H-terminated Si(100)-(2×1), one H per dimer atom, etch step (*Si)2(*SiH)SiH + NH3(g) → (*Si)2SiH(NH2) + *SiH2 (NH3 breaking the Si-Si dimer bond), lateral cell area of 1.18 nm² by transition-state theory on rev-vdW-DF2//r2SCAN+rVV10 (remark: r2SCAN+rVV10 missed its lab check on barriers) → base-10 logarithm of the forward rate per unoccupied site in s⁻¹, from the gas at 1 Torr, 25 °C -10.5, base-10 logarithm of the forward rate per unoccupied site in s⁻¹, from the gas at 1 Torr, 250 °C -4.7, base-10 logarithm of the forward rate per unoccupied site in s⁻¹, from the gas at 1 Torr, 600 °C -1.5, log10 of the kinetic constant in s⁻¹ for the adsorbed molecule passing over the barrier at 25 °C -3.7, log10 of the kinetic constant in s⁻¹ for the adsorbed molecule passing over the barrier at 250 °C 3.0
hydroxylated α-cristobalite SiO2(101) with 4.9 single silanols per nm², reaction O-Ru(C5H5)* + H2 → O-RuH* + CpH (co-reactant's ligand exchange; following O-H* + RuCp2 → O-Ru(C5H5)* + CpH; the grafted Ru is bonded to one O and one OH of the surface), 1.63 nm² slab cell by transition-state theory on RPBE//r2SCAN+rVV10 (remark: r2SCAN+rVV10 missed its lab check on barriers; a spin crossing wasn't calculated; the products lie above the transition state) → log10 of the rate in s⁻¹ per unoccupied site for gas-phase reactant at 1 Torr crossing the barrier at 100 °C -14.3, log10 of the rate in s⁻¹ per unoccupied site for gas-phase reactant at 1 Torr crossing the barrier at 200 °C -10.6, log10 of the rate in s⁻¹ per unoccupied site for gas-phase reactant at 1 Torr crossing the barrier at 300 °C -8.2, log10 of the rate in s⁻¹ per unoccupied site for gas-phase reactant at 1 Torr crossing the barrier at 400 °C -6.5